Simulation summary

Q: What does HSE06 on r2SCAN geometries give for an O atom (bonded to 3 In and 1 Ga; 3.69 Å from the defect) at interstitial H (charge -1; as H on metal; nearest metals In at 1.7 Å, Ga at 2.6 Å, In at 2.8 Å, In at 3.0 Å and In at 3.4 Å) in amorphous InGaO_x (In/Ga = 2/1) (remark: such values missed their lab check; a learned potential made the glass; usually not the lowest form at this charge; includes a lasting rearrangement of the glass)?
A: The NQCC C_Q for ¹⁷O is -3.03 MHz.

Task: estimate the r²SCAN result for an O atom (bonded to 2 Ga and 1 Zn; 3.99 Å from the defect) at interstitial H (charge +1; as a hydroxyl; nearest metals Ga at 2.3 Å, Zn at 2.6 Å, Zn at 2.6 Å, Ga at 3.0 Å and Zn at 3.3 Å) in amorphous Ga-Zn oxide (Ga:Zn = 2:1) (remark: such values missed their lab check; a learned potential made the glass).
Answer: NQCC C_Q for ¹⁷O 2.56 MHz and asymmetry parameter of the nuclear quadrupole interaction 0.89

Q: What does r2SCAN with semicore states give for an O atom (bonded to 4 In at 2.15 to 2.26 Å) in amorphous In-Ga oxide (In:Ga = 3:1) (defect-free, quenched sample 5) (remark: such values missed their lab check; a learned potential made the glass)?
A: The NQCC C_Q for ¹⁷O is 1.80 MHz.

Task: estimate the HSE06 on r2SCAN geometries result for an O atom (bonded to 1 In and 2 Ga; 3.03 Å from the defect) at an O vacancy holding one H (charge -1; as H on metal; the missing O was bonded to 1 In and 2 Ga; nearest metals Ga at 1.8 Å, In at 2.1 Å, Ga at 2.1 Å, Ga at 3.4 Å and Ga at 3.6 Å) in amorphous In-Ga oxide (In:Ga = 1:5) (remark: such values missed their lab check; a learned potential made the glass; metals trap two of the electrons, and in HSE06 such forms are almost never as stable as charge +1).
Answer: NQCC C_Q for ¹⁷O 4.53 MHz

Q: What does HSE06 on r2SCAN geometries give for an O atom (bonded to 3 In and 1 Zn; 2.71 Å from the defect) at an O vacancy with one H 3.4 Å away (charge -1; as H on metal; the missing O was bonded to 2 In, 1 Ga and 1 Zn; the metals nearest to the vacant site are In at 1.5 Å, In at 1.8 Å, In at 2.6 Å, In at 2.8 Å and Ga at 3.4 Å) in amorphous mixed oxide of indium, gallium and zinc in the atomic proportions 2:3:1 (remark: such values missed their lab check; a learned potential made the glass; metals trap two of the electrons, and in HSE06 such forms are almost never as stable as charge +1)?
A: The NQCC C_Q for ¹⁷O is -2.49 MHz.

Task: estimate the r²SCAN result for an O atom (bonded to 4 In; 3.26 Å from the defect) at interstitial H (charge +1; as a hydroxyl; nearest metals In at 2.6 Å, In at 2.6 Å, In at 2.6 Å, In at 2.7 Å and In at 2.8 Å) in amorphous In2O3 (remark: such values missed their lab check; a learned potential made the glass).
Answer: NQCC C_Q for ¹⁷O 2.21 MHz and asymmetry parameter of the nuclear quadrupole interaction 0.08

Q: What does r²SCAN give for an O atom (bonded to 1 In, 2 Ga and 1 Zn; 2.46 Å from the defect) at an O vacancy holding one H (charge -1; as H on metal; the missing O was bonded to 2 In, 1 Ga and 1 Zn; nearest metals Zn at 1.8 Å, Ga at 2.0 Å, In at 2.2 Å, In at 2.6 Å and In at 3.3 Å) in amorphous mixed oxide of indium, gallium and zinc in the atomic proportions 3:2:1 (remark: such values missed their lab check; a learned potential made the glass; it may ionize in a larger cell; metals trap two of the electrons, and in HSE06 such forms are almost never as stable as charge +1; includes a lasting rearrangement of the glass)?
A: The NQCC C_Q for ¹⁷O is 3.16 MHz and the asymmetry parameter of the nuclear quadrupole interaction is 0.53.

Q: What does HSE06 on r2SCAN geometries give for an O atom (bonded to 3 In; 3.39 Å from the defect) at an O vacancy holding two H (charge 0; as two H on metals; the missing O was bonded to 4 In; nearest metals In at 1.9 Å, In at 2.1 Å, In at 2.4 Å, In at 2.6 Å and In at 3.4 Å) in amorphous InZnO_x (In/Zn = 2/1) (remark: such values missed their lab check; a learned potential made the glass)?
A: The NQCC C_Q for ¹⁷O is 5.83 MHz.